PtAs<sub>2</sub>O<sub>2</sub> in R-3m, #166, at 3 GPa by rVV10 → V/N 16.2 A^3/atom
CoZrMg in Cmcm, #63 by r2SCAN meta-GGA (remark: without LO-TO splitting) → top zone-centre optical mode 279 cm⁻¹